Calculated properties

crystal; symmetry; functional; bulk modulus [GPa]
B2 HfRu; Pm-3m; revPBE; 195